Formula, Space group, System, Functional, Remark, Result
Hg3Zn2Te5, Imm2, "(010) face, film thickness 11.2 Å", r²SCAN+D3(BJ), -, computed E_g 1.17 eV
Ba2Ru7O18, P-1, -, DFT-r2SCAN, doubtful, density of electronic states g(E) within roughly 0.4 eV on either side of the Fermi level 0.339 states/eV per atom; spin polarization around the Fermi energy -14.98 %; largest local magnetic moment (spin contribution) 1.286 μ_B